crystal  symmetry  functional  result
Ba3Pd2Ag2Zn4  P-3m1  r2SCAN meta-GGA  mean Bader charge (Ba) 1.23 e; mean Bader charge (Pd) -1.09 e; mean Bader charge (Ag) -0.63 e; mean Bader charge (Zn) -0.07 e
AgTe  C2/m  r2SCAN+rVV10  mean Bader charge (Ag) 0.19 e; mean Bader charge (Te) -0.19 e
Fe3Zn4  I4/mmm  r2SCAN meta-GGA  magnetisation 1.04 T; spin polarisation at Fermi level -16 %
Ni4Zn  I4/m  r2SCAN meta-GGA  mean Bader charge (Ni) -0.07 e; mean Bader charge (Zn) 0.29 e
HfSnS2  R-3m  r2SCAN meta-GGA  volume 24 Å³ per atom
RbMgBrCl2  P4/mmm  r2SCAN+rVV10  volume 26 Å³ per atom
Zr3CoC  Cmcm  r2SCAN meta-GGA  Curie Weiss temperature 190 K
NiZnSb2  P-3m1  r2SCAN meta-GGA  states at Fermi level with spin-orbit coupling 0.38 per eV per atom
Zr3Pd3Sb4  I-43d  r2SCAN meta-GGA  elastic constant (C11) 191 GPa; elastic constant (C12) 88.7 GPa; elastic constant (C44) 47.3 GPa
C8H6O2  P21/c  r2SCAN+rVV10  volume 9 Å³ per atom
Sr2CaAs2  Ibam  r2SCAN+rVV10  elastic constant (C11) 65.7 GPa; elastic constant (C12) 36.7 GPa; elastic constant (C13) 20.9 GPa; elastic constant (C22) 80.4 GPa; elastic constant (C23) 20.4 GPa; elastic constant (C33) 56.5 GPa
Y8C3Te2  C2/m  r2SCAN meta-GGA  net spin moment (with spin-orbit coupling) 2.55 μB per formula unit
Fr3Pt2O4  Cmcm  r2SCAN meta-GGA  energy of formation -1.1 eV per atom
SrB2O2(OH)4  C2/c  r2SCAN + SOC  valence spin splitting 0.00 meV; valence spin splitting coefficient α 0.00 eV Å; conduction spin splitting 0.00 meV; conduction spin splitting coefficient α 0.00 eV Å
RbAtCl4  I4/mcm  r2SCAN+rVV10 shifted to the HSE06 gap  refractive index at long wavelengths 1.91; electronic permittivity 3.66; refractive index at 589 nm 1.99; birefringence at long wavelengths 0.214; birefringence at 589 nm 0.251; Abbe number 15
Y2Ru3Si5  Ibam  r2SCAN meta-GGA  absorption of a small sphere in water (400 to 700 nm) 12 μm²/μm³; absorption of a small sphere in water (700 to 1350 nm) 5.0 μm²/μm³